Calculated properties

crystal, space group, system, functional, result
tetragonal MgSn5O6, "P4mm, no. 99", +0.8% biaxial strain parallel to (001), r2SCAN+D3(BJ), electron band mass 0.38 m_0
NaLiNb2O6, R3, -, HSE06@PBE, calculated lowest direct band-gap energy E_dir 5.273 eV